First-principles data

1. PbNb4Ta4 (space group Imm2): AM05 (remark: doubtful: it includes the strain energy of another functional's geometry) energy of mixing from Nb8Pb and Ta8Pb in the I4/mmm structure -3.553 meV/atom